Simulation summary

Task: estimate the r2SCAN+SOC result for electrons in C₁₂H₁₆Br₂N₂Na₂O₇S₂ [C2] (remark: The electrons are so heavy that they may hop rather than move in bands, which the calculation assumes).
Answer: Seebeck coefficient S at T = 300 K and doping concentration 1e+18 cm⁻³ -744 μV/K, Seebeck coefficient S at T = 300 K and doping concentration 1e+19 cm⁻³ -545 μV/K, Seebeck coefficient S at T = 300 K and doping concentration 1e+20 cm⁻³ -347 μV/K and Seebeck coefficient S at T = 300 K and doping concentration 1e+21 cm⁻³ -147 μV/K